Simulation summary

At the r2SCAN+rVV10 level, La4Bi2PTe (space group P2/m) shows a stiffness coefficient c46 of 20.5 GPa.
According to r2SCAN meta-GGA, Tl₂PbZnF₆ (space group R3̄) has an energy above hull (E_hull) of 34 meV/atom, a cohesive energy (E_coh) of 3.66 eV atom⁻¹, a mass density of 7.71 g/cc and a ΔH_f (incl. SOC) of -2.212 eV atom⁻¹.
At the r2SCAN+U shifted to the HSE06 gap level, RbLiUCl₅ (space group C2/c) shows a threshold energy for direct absorption of 1 per micrometer of 3.12 eV, a computed offset of the absorption onset above the band gap of 0.02 eV, a threshold energy for direct absorption of 10 per micrometer of 3.19 eV, an α_dir(589 nm) of 0.00 per μm and a photovoltaic efficiency limit of a 0.5 μm film from direct optical transitions of 3.2 %.
According to r2SCAN+rVV10 shifted to the HSE06 gap, BaZrSeS₂ (space group P4/mmm) has a computed offset of the absorption onset above the band gap of 0.43 eV, a threshold energy for direct absorption of 10 per micrometer of 1.89 eV, an α_dir(589 nm) of 18 per μm and a photovoltaic efficiency limit of a 0.5 μm film from direct optical transitions of 21.2 %.
At the r2SCAN meta-GGA level, Ba4In2N (space group I41/amd) shows an average atomic basin volume of barium from Bader analysis of 30.6 Å^3, an average atomic basin volume of indium from Bader analysis of 50.3 Å^3 and an average atomic basin volume of nitrogen from Bader analysis of 19.4 Å^3.
According to r2SCAN meta-GGA, Cu₂InSn (space group Pmm2) has a Cu 3d projected DOS at the Fermi level (states/eV per Cu atom) of 0.10, an In 5s projected DOS at the Fermi level (states/eV per In atom) of 0.12, an In 5p projected DOS at the Fermi level (states/eV per In atom) of 0.30, a Sn 5s projected DOS at the Fermi level (states/eV per Sn atom) of 0.095 and a Sn 5p projected DOS at the Fermi level (states/eV per Sn atom) of 0.65.
At the r2SCAN+rVV10 level, CsBeVTe₃ (space group P2₁/m) shows a spin splitting between the valence band edges of 0.21 eV and an opposite-spin CBM relative to the overall CBM of 0.98 eV.
At the r2SCAN meta-GGA level, VPd₆Sn (space group P4/mmm) shows a shortest Pd–Pd distance of 2.73 angstrom, a closest V–Pd contact distance of 2.73 angstrom and a closest Pd–Sn contact distance of 2.79 angstrom.
According to r2SCAN meta-GGA, Mn₂Ti₃S₈ (space group C2/m) has an effective mass of electrons along the crystallographic b axis of 0.42 mₑ, a m_e* (7° from [001]) of 1.1 mₑ and an effective electron mass at 7° to the a* axis of 8.2 mₑ.
At the r2SCAN meta-GGA level, KInZrF₆ (space group P3̄1c) shows an effective mass of conduction electrons within the a–b plane of 2.1 mₑ and an electron effective mass along the c axis of 0.42 mₑ.
At the r2SCAN meta-GGA level, CaSn(PO₄)₂ (space group P3̄) shows an energy above hull (E_hull) of 64 meV/atom, a cohesive energy (E_coh) of 5.39 eV atom⁻¹, a mass density of 3.96 g/cc and a ΔH_f (incl. SOC) of -2.487 eV atom⁻¹.
At the r2SCAN shifted to the HSE06 gap level, Sm₃ReO₈ (space group P2₁/c) (remark: 4f levels left out) shows a threshold energy for direct absorption of 1 per micrometer of 3.12 eV, a computed offset of the absorption onset above the band gap of 0.07 eV, a threshold energy for direct absorption of 10 per micrometer of 3.38 eV, an α_dir(589 nm) of 0.00 per μm and a photovoltaic efficiency limit of a 0.5 μm film from direct optical transitions of 3.2 %.
According to r2SCAN+rVV10, Ag₅SbTe₆ (space group C2/m) has a centroid of the occupied Te 5s PDOS (E_F = 0) of -11.36 eV, a number of electrons in occupied 5p states per Te atom of 4.5 and a centroid of the occupied Te 5p PDOS (E_F = 0) of -2.91 eV.
According to r2SCAN meta-GGA, SrCaIr₄ (space group F4̄3m) has a R at λ = 450 nm of 69 %, a R at λ = 550 nm of 73 %, a R at λ = 633 nm of 70 % and a R at λ = 650 nm of 71 %.
At the r2SCAN meta-GGA level, Y5Ag2Sb (space group I4/mcm) shows an interband part of Im ε(ω) at a photon energy of 3 eV of 6.9 and an interband part of Im ε(ω) at a photon energy of 5 eV of 6.0.
According to r2SCAN meta-GGA, NiPt₁₂Ga₃ (space group P4/mmm) has an atomic volume of 14.8 Å3/atom.